Calculated properties

Within r²SCAN+rVV10, wurtzite-type Al₀.₇₅Sc₀.₂₅N with yttrium substituted on 16.7% of the cation sites (fully relaxed, single Al₂₈Sc₁₂Y₈N₄₈ SQS) is found to have a mass density ρ of 3.766 g cm⁻³, an effective polar phonon frequency (⊥ c) of 562 1/cm and an effective IR-active phonon frequency for E ∥ c of 445 1/cm.
An N atom (in C6H19AlN3; bonded to 2 C and Al) of reacted Al(NMe2)3 (turned into C6H19AlN3 (with H from the slab, on O)) on silanol-terminated SiO₂ (α-cristobalite, (101) face) with 4.9 single ≡Si–OH sites per nm² (coverage = 0.61/nm2) was studied in r²SCAN ΔSCF on r²SCAN+rVV10 geometries (remark: not checked against measurements; other products may be lower), where its binding-energy shift of the N 1s photoelectron peak relative to N attached to 2 C and one Al in gaseous tris(dimethylamino)alane equals -0.17 eV, its initial-state part of the N 1s shift (relative to N bonded to 2 C and Al in gaseous Al(NMe2)3) equals 0.26 eV and its final-state (screening) part of the N 1s shift (relative to N bonded to 2 C and Al in gaseous Al(NMe2)3) equals -0.43 eV.
Within ωB97M-V//ωB97X-D3(BJ), gaseous W(OH)2⁻ (quartet, anion of: dihydroxotungsten) (remark: the doublet is spin-contaminated, so the true gap may differ much) is found to have an electronic energy of the doublet relative to the quartet of 0.47 eV.
wurtzite-type Al₀.₇₅Sc₀.₂₅N with boron substituted on 8.33% of the cation sites (0 GPa, one Al₃₂Sc₁₂B₄N₄₈ quasirandom supercell, spatially uniform +P to −P switching through P6_3/mmc) was studied in PBEsol (remark: not checked against measurements), where its transition-state energy for polarization switching, relative to the initial polar state equals 129.4 meV per formula unit and its energy of the switched state relative to the initial state, with the dopant sites unchanged equals 5.7 meV per formula unit.
Within LAK on r²SCAN geometries, an O atom (bonded to 2 In and 2 Zn at 1.95 to 2.26 Å) in amorphous In-Ga-Zn oxide (In:Ga:Zn = 3:2:1) (defect-free, quenched sample 1) (remark: such values missed their lab check; a learned potential made the glass; the sign means little, as η is near 1) is found to have a NQCC C_Q for ¹⁷O of 0.96 MHz.
Within one-shot HSE06 on r²SCAN+rVV10 orbitals and geometries, a free-standing (101) film of 8 cation layers cut from polar orthorhombic (Pca21) HfO2 (polar axis c, with 2 × (O replaced by 2 F) on each face per 36 Å² cell) (remark: not checked against measurements; it may have no barrier to the lower form; only metastable; the k-mesh can miss a band edge) is found to have an ionisation energy of the positively polarised face of 8.81 eV, an ionization energy (IE) at the face with negative polarization charge of 10.45 eV, an electron affinity (EA) on the face with positive polarisation charge of 3.61 eV, an electron affinity of the negative polar surface of 5.24 eV and a computed energy band gap (counting any surface states) of 5.21 eV.
Within HSE06, a substitutional cadmium impurity at the silicon site (Cd_Si) in 4H-SiC (Si(h) site, total magnetization 2 μ_B (q = 0) and 1 μ_B (q = -1)) (remark: such values missed their lab check) is found to have a reorganization energy in charge state 0, from the optimized geometry of charge state -1 of 0.28 eV, a HR factor, q = 0, starting at the q = -1 geometry of 5.1, an effective vibrational energy ħΩ of the charge 0 state along the 0/-1 configuration coordinate of 45 meV, a reorganization energy in charge state -1, from the optimized geometry of charge state 0 of 0.31 eV, a HR factor, q = -1, starting at the q = 0 geometry of 5.0 and an effective vibrational energy ħΩ of the charge -1 state along the 0/-1 configuration coordinate of 52 meV.
BH adlayer on the Ir(211) surface (lateral cell area: 1.09 nm²) was studied in rev-vdW-DF2, where its average formation energy per adsorbed species at 0.9 per square nanometre, relative to BH₃ and H₂ in the gas phase equals -2.54 eV, its average formation energy per adsorbed species at 5.5 per square nanometre, relative to BH₃ and H₂ in the gas phase equals -2.34 eV, its average formation energy per adsorbed species at 9.1 per square nanometre, relative to BH₃ and H₂ in the gas phase equals -2.18 eV, its average formation energy per adsorbed species at 11.0 per square nanometre, relative to BH₃ and H₂ in the gas phase equals -2.14 eV, its average formation energy per adsorbed species at 16.4 per square nanometre, relative to BH₃ and H₂ in the gas phase equals -1.97 eV and its average formation energy per adsorbed species at 18.3 per square nanometre, relative to BH₃ and H₂ in the gas phase equals -1.86 eV.
The etch step (*O)(*Si)(*SiCl)SiCl + Cl2(g) → (*O)(*Si)SiCl2 + *SiCl2 (Cl2 breaking the Si-Si dimer bond; O inserted in one of its back bonds) on Si(100)-2×1 with the dangling bond of every dimer atom saturated by one Cl (1.18 nm² slab model) was studied in rev-vdW-DF2//r²SCAN+rVV10 (remark: r2SCAN+rVV10 missed its lab check on barriers; a lower path may exist; the molecule's second half may instead land elsewhere or escape), where its reverse activation energy equals 2.45 eV.
the gas-phase ion-pair formation e⁻ + GaMe3(CO) → GaMe2(CO)⁺ + CH3⁻ + e⁻ was studied in PBE0-D3(BJ)//ωB97X-D3(BJ) (remark: not checked against measurements), where its 0 K thermochemical threshold energy equals 8.85 eV.
the dissociation of adsorbed SiI₂CH₃ to adsorbed CH₃ and SiI₂ on Si-terminated TiSi(210) (lattice constants b < c < a) was studied in harmonic transition-state theory on rev-vdW-DF2 (remark: this method missed its lab check on barriers; a bond is so stretched that an adsorbate may be little more than its pieces; further bonds break past the saddle), where its log10 of the reverse reaction rate per site in s⁻¹ at unit coverages and 300 °C equals 2.3.
Within RPBE//r²SCAN+rVV10, an inhibitor layer of chlorotrimethylsilane (bound by SiMe3Cl → SiC3H9* + Cl*) on bare TiN(100) surface (slab cell with a surface area of 1.78 nm²) (remark: r2SCAN+rVV10 missed its lab check on layers' densities and losses; its electronic state is in doubt) is found to have a θ_sat, until sites run out or further molecules gain over 0.5 eV less than the first of 1.1 molecules per nm².
An oxygen divacancy (V_O–V_O) in ZnGaInO₄ [P2/m] (cation-ordered structure, O site coordinated by 1 Ga + 3 In (mean distance 2.15 Å) and O site coordinated by 1 Ga + 3 In (mean distance 2.15 Å), total magnetic moment 1 μB for q = +3 and 0 μB for q = +2) was studied in HSE06 (remark: one charge is never the lowest (negative U); such barriers missed their lab check, and real ones can be far lower), where its classical electron-capture energy barrier from the crossing of the configuration-coordinate curves, initial charge +3 equals 0.17 eV, its Marcus barrier for electron capture in charge state +3 equals 0.08 eV, its hole capture barrier Eb (classical, CCD, initial charge state q = +2) equals 0.06 eV and its activation barrier for capture of a hole at charge +2, Marcus model equals 0.07 eV.
Within RPBE, a single W adatom on Ru(0001) covered by one pseudomorphic Re layer (remark: not checked against measurements; the added element's arrangement is assumed) is found to have a lowest-barrier direction's hop activation energy of 0.505 eV.
bare Ni(111) following chlorine adsorption, 9.6 × 10¹⁴ cm⁻² Cl added (A = 0.62 nm² per surface cell) was studied in r²SCAN+rVV10, where its broken back-bond count per simulation cell equals 0.0.
The model's only O atom bonded to four Al in the amorphous Al2O3 in a stack of amorphous Al2O3 on ZnO(11-20) was studied in PBEsol on HSE06 geometries (remark: atoms' shifts narrowly missed their lab check; one small model of the interface; includes this model's interface dipole), where its initial-state O 1s binding-energy shift (relative to the mean line inside the ZnO) equals -1.18 eV.
an N vacancy near the interface of Si₃N₄ deposited on the polar faces of GaN (3.9 Å into the GaN from interface 1, the Ga face, (0001), of GaN against Si3N4, total charge +2, reaction: H in the N vacancy → the vacancy + H on a nearby anion) was studied in r2SCAN (remark: one path at one site in one model; a higher saddle may be missing; the products have a lower arrangement; only H's modes are counted; not checked against measurements), where its ZPE correction to the forward barrier (H) equals -0.014 eV, its zero-point vibrational energy (ZPVE) correction to the forward barrier height, deuterium case equals -0.010 eV, its change in reverse barrier height due to zero-point energy, H case equals -0.179 eV, its ΔZPE of the reverse barrier with deuterium equals -0.126 eV, its reaction-energy shift from zero-point motion for ¹H equals 0.164 eV and its zero-point energy correction to the reaction energy, with deuterium equals 0.116 eV.
The reaction La* + 3 F* + 2 N2H4(g) → La vacancy + LaF3(N2H4)2(g) at a top La atom (originally bonded to 9 F) on LaF₃(0001) surface (A = 1.33 nm² per surface cell) was studied in r²SCAN+rVV10 (remark: not checked against measurements), where its energy change of the overall reaction per etched atom equals 4.18 eV.
GaN (P63mc) with Te on 2.08% of the N sites (9.2×10²⁰ cm⁻³) (periodic array of neutral dopants, at the undoped r2SCAN lattice, no spin-orbit coupling) was studied in HSE06 on r²SCAN geometries (remark: not checked against measurements), where its free electrons per dopant equals 1 and its computed band gap of the pristine host equals 3.197 eV.
An O atom (bonded to 2 In and 1 Ga at 1.86 to 2.16 Å) in amorphous oxide with a metal composition of In:Ga:Zn = 2:2:1 (non-defective cell, melt-quench realization 5) was studied in HSE06 on r²SCAN geometries (remark: such values missed their lab check; a learned potential made the glass), where its NQCC C_Q for ¹⁷O equals 5.55 MHz.
Within r²SCAN+rVV10, Mn adatom on pristine freestanding monolayer h-BN (remark: not checked against measurements; assumes that the spin changes freely) is found to have a permeation barrier across the sheet, referenced to the landing site of 6.21 eV.
Within r²SCAN ΔSCF on HSE06 geometries, a P atom (bonded to 1 Si at 2.30 Å and 3 Ga at 2.36 to 2.41 Å; 1.3 Å into the GaP from the interface) in a stack of heteroepitaxial GaP on Si(001) constrained to the substrate's in-plane lattice constant (remark: atoms' shifts narrowly missed their lab check; one small model of the interface) is found to have a P 2p binding energy shift relative to the average inside the GaP layer of 0.14 eV.
the gas-phase ligand exchange Ir(acac)(CO)2 + Al(CH3)3 → Ir(CH3)(CO)2 + Al(acac)(CH3)2 (acac: acetylacetonate) was studied in transition-state theory with Eckart tunneling on r²SCAN-D4//ωB97X-D3(BJ) (remark: not checked against measurements; overstated, as the saddle lies below the reactants), where its log₁₀ of the rate coefficient in cm³ molecule⁻¹ s⁻¹ at 100 °C in the high-pressure limit equals -14.9, its log₁₀ of the rate coefficient in cm³ molecule⁻¹ s⁻¹ at 200 °C in the high-pressure limit equals -14.9, its log₁₀ of the rate coefficient in cm³ molecule⁻¹ s⁻¹ at 300 °C in the high-pressure limit equals -14.9 and its log₁₀ of the rate coefficient in cm³ molecule⁻¹ s⁻¹ at 400 °C in the high-pressure limit equals -14.9.
Within optB88-vdW on rev-vdW-DF2 geometries, an ordered monolayer of the thiol C12H10S (R-SH → RS* + ½ H2, R = biphenyl-4-yl) on bare Cu(111) (remark: this kind of calculation missed its lab check; without the metal adatoms that real thiolates bind) is found to have a packing density with the lowest energy per molecule among 3.64, 4.55 and 5.21 of 3.64 molecules/nm².